Calculated properties

| Formula | Symmetry | Method | Result | observed |
|---|---|---|---|---|
| MgInAlTe₄ | I-4 | hybrid DFT (HSE06) | calculated least direct gap 2.38 eV; calculated band gap with spin-orbit coupling 1.90 eV | - |
| BaAg₂GeS₄ | I222 | DFT (r2SCAN) | density 4.81 g/cm³; cohesive energy 3.85 eV/atom | BaAg2GeS4 (tetragonal, I-42m): density 4.93 g/cm³ (calculated from X-ray cell) |
| Sc₂WO₆ | P-31m | DFT (r2SCAN) | shear modulus 121 GPa; Young's modulus 306 GPa | - |
| BaY5O8 | Pmn21 | DFT (r2SCAN) | shear modulus 68 GPa; Young's modulus 174 GPa | - |